CH3CH2CH3 adsorbed on the Al/Cu-terminated (001) surface of η2-CuAl, indexed with b < c < a; detailed balance with unit sticking on rev-vdW-DF2 (remark: this method missed its lab check on binding energies); common logarithm of the desorption rate coefficient k_des in s⁻¹ at 200 °C 12.1; common logarithm of the desorption rate coefficient k_des in s⁻¹ at 300 °C 12.5; common logarithm of the desorption rate coefficient k_des in s⁻¹ at 400 °C 12.7
adsorbed AlHCl2 on Al-terminated NiAl(100); detailed balance with unit sticking on r²SCAN+rVV10//rev-vdW-DF2 (remark: the same calculation in rev-vdW-DF2 missed its lab check on binding energies); common logarithm of the desorption rate coefficient k_des in s⁻¹ at 200 °C -11.8; common logarithm of the desorption rate coefficient k_des in s⁻¹ at 300 °C -6.8; common logarithm of the desorption rate coefficient k_des in s⁻¹ at 400 °C -3.4
cyclo[C(CO)CHCHCHCH] adsorbed on Ir(100); detailed balance with unit sticking on r²SCAN+rVV10//rev-vdW-DF2 (remark: the same calculation in rev-vdW-DF2 missed its lab check on binding energies); common logarithm of the desorption rate coefficient k_des in s⁻¹ at 200 °C -29.5; common logarithm of the desorption rate coefficient k_des in s⁻¹ at 300 °C -21.1; common logarithm of the desorption rate coefficient k_des in s⁻¹ at 400 °C -15.2
AlClI2 adsorbed on the ZrAl3(110) surface, D0₂₃ structure, Al-terminated; detailed balance with unit sticking on rev-vdW-DF2 (remark: this method missed its lab check on binding energies; some starts fell apart, so it may be short-lived); common logarithm of the desorption rate coefficient k_des in s⁻¹ at 200 °C -8.7; common logarithm of the desorption rate coefficient k_des in s⁻¹ at 300 °C -4.2; common logarithm of the desorption rate coefficient k_des in s⁻¹ at 400 °C -1.1